Calculated properties

Formula, Symmetry, Method, Remark, ΔE relative to P6222 [meV per atom]
SnO2, P3121, PBE+D3(BJ), doubtful: it includes the strain energy of another functional's geometry, -110.8
WSi2, P6/mmm, WC, doubtful: it includes the strain energy of another functional's geometry, 619.1
SiSe2, "P3121, no. 152", PBEsol, -, -136.8
TaSi2, "Fm-3m, no. 225", PBEsol, -, 979.8
alpha-cristobalite SiO2, "P41212, no. 92", PBE, -, -9.91
TiO2, P3121, GFN1-xTB (tight binding), -, 0.00